DFT results

DFT-r2SCAN run on orthorhombic MgGeN2 (space group #33) finished: mean phonon frequency (Mg) = 335 cm-1, mean phonon frequency (Ge) = 281 cm-1, mean phonon frequency (N) = 582 cm-1
DFT-r2SCAN run on orthorhombic La3O4Br (space group #63) finished: mean phonon frequency (La) = 141 cm-1, mean phonon frequency (O) = 346 cm-1, mean phonon frequency (Br) = 76 cm-1
DFT-r2SCAN run on orthorhombic YZr2F11 (yttrium zirconium fluoride) (space group #72) finished: mean phonon frequency (Y) = 196 cm-1, mean phonon frequency (Zr) = 262 cm-1, mean phonon frequency (F) = 291 cm-1
DFT-r2SCAN run on Ca2MgBiN (space group P4/mmm) finished: mean phonon frequency = 209 cm-1, Debye temperature of the mean phonon frequency = 401 K, widest phonon gap = 0 cm-1, zero point energy = 38.9 meV/atom, isochoric specific heat at 298 K = 0.344 J/(g K)